Calculated properties

Q: What does r2SCAN meta-GGA give for W4O14P [P2_12_12_1]?
A: The N(EF) including spin-orbit coupling is 0.10 per eV per atom and the cohesive energy with SOC is 6.20 eV per atom.

Q: What does r2SCAN meta-GGA give for the complex formed by a sulfur-for-nitrogen substitution and a carbon-for-nitrogen substitution in zinc-blende BN?
A: The donor level (0/+) above Ev is 0.18 eV.

Q: What does HSE06 hybrid DFT give for Hg on Cd's site in Mg2HgCdS4 [I-42m]?
A: The transition level (0/2+) above Ev is 0.34 eV and the transition level (0/2+) below Ec is 2.25 eV.

Q: What does r2SCAN meta-GGA give for the (110) surface plane of Ga8Cu3Mo2 [I-43d] (Mo-terminated, with CuGa2 beneath)?
A: The work function is 4.46 eV.

Task: estimate the r2SCAN with HSE06 band edges result for a titanium vacancy in TiMg3BaN4 [Cm] (remark: further charges may be stable).
Answer: PL band width W(300 K) for electron capture by the -2 state 0.44 eV

Task: estimate the HSE06 hybrid DFT result for a scandium vacancy in ordered Sc0.25Ga0.75N [Cm] (remark: further charges may be stable).
Answer: triple donor level (2+/3+) above Ev 1.11 eV, triple donor level (2+/3+) below Ec 2.28 eV, double donor level (+/2+) above Ev 1.61 eV, double donor level (+/2+) below Ec 1.78 eV, transition level (-/+) above Ev 1.67 eV and transition level (-/+) below Ec 1.72 eV

Task: estimate the r2SCAN+rVV10 result for Ta2CSeS [P3m1].
Answer: lattice strain on going from bulk to free-standing monolayer 0.0 %, centre-to-centre layer separation in the crystal 8.83 Å and d_min (interlayer, atom to atom) 3.65 Å

Q: What does r2SCAN+rVV10 with HSE06 band edges give for a sulfur-for-chlorine substitution in α-BeCl2 [Ibam]?
A: The donor level (0/+) above Ev is 1.37 eV, the donor level (0/+) below Ec is 6.48 eV, the acceptor level (-/0) above Ev is 3.56 eV and the acceptor level (-/0) below Ec is 4.29 eV.

Q: What does r2SCAN meta-GGA give for the (210) surface plane of Ti4CN3 [Pm-3m] (Ti2CN-terminated, with Ti2N2 beneath)?
A: The work function is 3.27 eV.

Q: What does HSE06 hybrid DFT give for the complex formed by a silicon-for-lanthanum substitution and a germanium-for-lanthanum substitution in hexagonal La2O3?
A: The transition level (0/2+) above Ev is 3.01 eV, the transition level (0/2+) below Ec is 2.30 eV, the transition level (2-/0) above Ev is 4.48 eV and the transition level (2-/0) below Ec is 0.83 eV.

Task: estimate the r2SCAN meta-GGA result for the (0001) surface plane of Sr3CoC3N3 [P6_3/m] (Sr3CoC3N3-terminated, with Sr3CoC3N3 beneath, from the bulk band edges).
Answer: CBM depth below vacuum 1.47 eV

Task: estimate the r2SCAN meta-GGA result for the (103) surface of YTiGe [I4/mmm] (ending in Ge over Y2Ti).
Answer: work function 4.07 eV